DFT results

elemental silicon (Si), Ti on a lattice site, charge -1, spin 1/2, about D2d symmetry, nucleus: Si with 4 Si at 2.33 to 2.36 Å, 3.89 Å from the atom with the most spin, mean of 8 alike by PBEsol on HSE06 geometries (remark: sensitive to the k-mesh; the isotropic part lacks core polarization) => Si-29 contact hyperfine constant -37.9 MHz, ²⁹Si anisotropic hyperfine parameter b (with A∥ = a + 2b) -0.19 MHz